Computed values

According to r2SCAN, Al₄SiO₈ (No. 12) has a density of 3.55 g/cm³, an energy above competing phases of 61 meV/atom and a cohesive energy of 6.40 eV/atom. Measurements on Al4SiO8 (2:1 mullite, Pbam) find a density of 3.125 g/cm³ (298 K, X-ray diffraction).

According to a fit to the RPA's screening (on r2SCAN's bands), Sb₂S₅ (No. 18) has an inverse range of the screening of 1.18 Å⁻¹.

At the r2SCAN level, LiTi₄O₅ (No. 87) shows a largest atomic moment of 0.42 μB, a magnetisation of 0.00 T, a size of the spin polarisation at Fermi level of 0.00 % and a lead of parallel spins over the best other order of -7 meV per magnetic atom.

According to G0W0@r2SCAN, Ag4ZnAl3 (P-6m2) has a lifetime of electrons at 2 eV by G0W0 of 13.0 fs, an inelastic mean free path of electrons at 2 eV by G0W0 of 13.2 nm, an inelastic mean free path of electrons at 5 eV by G0W0 of 2.9 nm, a lifetime of holes at 2 eV by G0W0 of 14.7 fs and an inelastic mean free path of holes at 2 eV by G0W0 of 12.6 nm.